Computed values

crystal, symmetry, system, functional, result
Mn4OF6, "P42/nmc, #137", -, r²SCAN, magnetization M 0.00 μB/atom
RbSn2F5, "P21/m, #11", -, HSE06, calculated direct band gap 4.29 eV
Sc3Ni4Ge4, "Immm, #71", -, r²SCAN, formation energy per atom -0.76 eV/atom
Au4I3Cl, Cmm2, -, r²SCAN+rVV10, total (electronic + ionic) dielectric constant 7.2
MgSc2Se4 spinel, -, -, PBE, magnetization M 0.00 μB/atom
pyrochlore Lu2Sn2O7, -, -, r²SCAN, magnetization M 0.00 μB/atom
GaSbO4, "P21/c, #14", -, r²SCAN, atomic volume 10.8 Å3/atom
La5NiSnAs, "Fmmm, #69", -, r²SCAN, ρ 6.57 g cm⁻³; energy relative to competing phases 44 meV atom⁻¹; cohesive energy 4.58 eV/atom; density of states at the Fermi level 0.74 per eV per atom
Heusler TmPd2Pb, -, -, PBE, formation energy per atom -0.70 eV/atom
CuBeP, "F-43m, #216", -, r²SCAN, formation energy per atom -0.16 eV/atom
Na2CuMgF7, Imma, -, r²SCAN, "max. atomic moment 1.19 Bohr magnetons; saturation magnetization 0.00 T; lowest energy among non-FM spin configurations, referenced to FM -83 meV per magnetic atom"
Hf4Sb2H, "P4mm, #99", spin polarisation off, r²SCAN, formation energy per atom -0.45 eV/atom